* monoclinic HfO2 [P21/c], Sr on Hf's site next to interstitial H, net spin 1 μB at charge -2 and 0 μB at charge -3: r2SCAN (remark: one charge is never the lowest (negative U); the pair isn't bound at some charges; such values missed their lab check) relaxation energy (charge -2, from the geometry of charge -3) 1.42 eV, relaxation energy (charge -3, from the geometry of charge -2) 2.15 eV